binary-encounter-Bethe (BEB) theory on Hartree-Fock orbitals with an ωB97M-V threshold gives gaseous BH2(iPr) (name: isopropylborane) (remark: not checked against measurements) a peak electron-impact TICS of 10.8 Å² and a peak position of the electron-impact ionization cross section of 73 eV.
binary-encounter-Bethe (BEB) theory on Hartree-Fock orbitals with an ωB97M-V threshold predicts that gaseous SnMe3(NC4H8) (name: trimethyl(pyrrolidino)tin) (remark: not checked against measurements) has a peak electron-impact TICS of 25.1 Å² and a peak position of the electron-impact ionization cross section of 72 eV.
binary-encounter-Bethe (BEB) theory on Hartree-Fock orbitals with an ωB97M-V threshold gives gaseous PbBr2 (name: lead dibromide) (remark: not checked against measurements; too low, as an outer core shell is left out) a peak electron-impact TICS of 12.5 Å² and a peak position of the electron-impact ionization cross section of 56 eV.
binary-encounter-Bethe (BEB) theory on Hartree-Fock orbitals with an ωB97M-V threshold predicts that gaseous Ti(OMe)2 (name: dimethoxotitanium) (remark: not checked against measurements; Hartree-Fock's electronic state may differ from DFT's) has a peak electron-impact TICS of 12.5 Å² and a peak position of the electron-impact ionization cross section of 83 eV.
binary-encounter-Bethe (BEB) theory on Hartree-Fock orbitals with an ωB97M-V threshold gives gaseous Me2NNH2 (name: 1,1-dimethylhydrazine) a peak electron-impact TICS of 10.3 Å².
binary-encounter-Bethe (BEB) theory on Hartree-Fock orbitals with an ωB97M-V threshold predicts that gaseous SiMe3(O2CH) (name: (formato)trimethylsilane) (remark: not checked against measurements) has a peak electron-impact TICS of 15.6 Å² and a peak position of the electron-impact ionization cross section of 80 eV.
binary-encounter-Bethe (BEB) theory on Hartree-Fock orbitals with an ωB97M-V threshold predicts that gaseous ZnMe2(NHMe2) (name: (dimethylamine)dimethylzinc) (remark: not checked against measurements) has a peak electron-impact TICS of 17.0 Å² and a peak position of the electron-impact ionization cross section of 78 eV.
binary-encounter-Bethe (BEB) theory on Hartree-Fock orbitals with an ωB97M-V threshold predicts that gaseous OsO (name: osmium monoxide) (remark: not checked against measurements; its ionization threshold is unsure; Hartree-Fock's electronic state may differ from DFT's; a ground state's spin is unsure; spin-contaminated; lacks the spin-orbit correction) has a peak electron-impact TICS of 6.91 Å² and a peak position of the electron-impact ionization cross section of 76 eV.
binary-encounter-Bethe (BEB) theory on Hartree-Fock orbitals with an ωB97M-V threshold gives gaseous CHCl2I (name: dichloroiodomethane) (remark: not checked against measurements) a peak electron-impact TICS of 13.1 Å² and a peak position of the electron-impact ionization cross section of 66 eV.
binary-encounter-Bethe (BEB) theory on Hartree-Fock orbitals with an ωB97M-V threshold predicts that gaseous RuH(PF3) (name: hydrido(trifluorophosphine)ruthenium) (remark: not checked against measurements; Hartree-Fock's electronic state may differ from DFT's) has a peak electron-impact TICS of 11.7 Å² and a peak position of the electron-impact ionization cross section of 90 eV.
binary-encounter-Bethe (BEB) theory on Hartree-Fock orbitals with an ωB97M-V threshold gives gaseous BHCl (name: chlorohydridoboron) (remark: not checked against measurements) a peak electron-impact TICS of 5.52 Å² and a peak position of the electron-impact ionization cross section of 68 eV.
binary-encounter-Bethe (BEB) theory on Hartree-Fock orbitals with an ωB97M-V threshold predicts that gaseous CF3COOH (name: trifluoroacetic acid) has a peak electron-impact TICS of 8.23 Å².